DFT results

According to DFT-HSE06, gamma-FeSi₂ (+1.2% (001) biaxial strain) (remark: without LO-TO splitting) has a highest phonon wavenumber at q = 0 (without LO–TO splitting) of 327 cm-1.
At the rev-vdW-DF2 level, CuAu-ordered CuAlSe₂ in P4̄m2 (remark: without LO-TO splitting) shows a highest phonon wavenumber at q = 0 (without LO–TO splitting) of 360 cm-1.